Calculated properties

1. gas-phase electron-impact dissociative ionization e + SiClBr3 → SiClBr2⁺ + Br + 2e: CCSD(T)//ωB97X-D3(BJ) (remark: not checked against measurements) reaction threshold energy from thermochemistry at 0 K 11.45 eV
2. gas-phase dissociative electron attachment e⁻ + Ga(allyl)Me2 → Ga(allyl)Me⁻ + CH3: ωB97M-V//ωB97X-D3(BJ) (remark: not checked against measurements) reaction threshold energy from thermochemistry at 0 K 1.88 eV
3. gas-phase dissociative ionization e⁻ + Ru(acac)(CO)2 → Ru(CO)2⁺ + acac + 2 e⁻, acac: acetylacetonato: B2GP-PLYP-D3(BJ)//ωB97X-D3(BJ) (remark: not checked against measurements) reaction threshold energy from thermochemistry at 0 K 12.15 eV
4. appearance of H⁺ from gaseous AlH3(OH2) under electron impact (co-products: AlH2(OH2) + 2 e⁻): CCSD(T)//ωB97X-D3(BJ) (remark: not checked against measurements) reaction threshold energy from thermochemistry at 0 K 17.33 eV
5. gas-phase dissociative electron attachment e⁻ + Ga(NEt2)2 → Ga(NEt2) + NEt2⁻: r²SCAN-D4//ωB97X-D3(BJ) (remark: not checked against measurements) reaction threshold energy from thermochemistry at 0 K 0.42 eV
6. the gas-phase dissociative ionization e⁻ + ZnMe(O2CH) → ZnMe + O2CH⁺ (rearranged) + 2 e⁻: CCSD(T)//ωB97X-D3(BJ) (remark: not checked against measurements) reaction threshold energy from thermochemistry at 0 K 12.35 eV
7. the gas-phase dissociative ionization e⁻ + ZnMe(NCO) → ZnMe⁺ + NCO + 2 e⁻: r²SCAN-D4//ωB97X-D3(BJ) (remark: not checked against measurements) reaction threshold energy from thermochemistry at 0 K 11.91 eV
8. gas-phase ion-pair formation e⁻ + ZnMe(NHMe) → Zn(NHMe)⁺ + CH3⁻ + e⁻: ωB97M-V//ωB97X-D3(BJ) (remark: not checked against measurements; a ground state's spin is unsure) reaction threshold energy from thermochemistry at 0 K 10.95 eV
9. dissociative ionization of gaseous CrO(OH) to CrO⁺ + OH + 2e⁻ by electron impact: PBE0-D3(BJ)//ωB97X-D3(BJ) (remark: not checked against measurements) reaction threshold energy from thermochemistry at 0 K 12.61 eV
10. polar dissociation of an isolated MoBr2(CO)4 molecule to MoBr(CO)4⁺ and Br⁻ by electron impact: B2GP-PLYP-D3(BJ)//ωB97X-D3(BJ) (remark: not checked against measurements; a ground state's spin is unsure) reaction threshold energy from thermochemistry at 0 K 7.18 eV
11. gas-phase ion-pair formation e⁻ + HfCpBr2 → HfBr2⁺ + Cp⁻ + e⁻: ωB97M-V//ωB97X-D3(BJ) (remark: not checked against measurements) reaction threshold energy from thermochemistry at 0 K 10.39 eV
12. gas-phase dissociative ionization e⁻ + tBuF → tBu + F⁺ + 2 e⁻, parent molecule: tert-butyl fluoride: ωB97M-V//ωB97X-D3(BJ) reaction threshold energy from thermochemistry at 0 K 22.41 eV